First-principles data

[r2SCAN] PbPa2NpO8 (I-4m2): calculated band gap = 0.8 eV